[hybrid DFT (HSE06)] Ti2AlAg in P4/mmm (remark: doubtful: a missing or small moment may come from starting with too little spin, or none): density of states within about 0.2 eV of the Fermi level = 0.828 states/eV per atom, mean Fermi velocity = 3.898 10⁵ m/s
[LAK] NbCo4Al in F-43m, -0.75% uniaxial strain along [001]: calculated band gap = 0.00 eV